Computed values

Task: estimate the DFT (r2SCAN) result for orthorhombic As2Ba2Cd (Pmmn, No. 59).
Answer: modulus of rigidity 20 GPa and Young's modulus E 50 GPa

Q: What does r2SCAN+rVV10 give for hexagonal CsDyS2 (P63/mmc, No. 194)?
A: The modulus of rigidity is 29 GPa and the Young's modulus E is 72 GPa.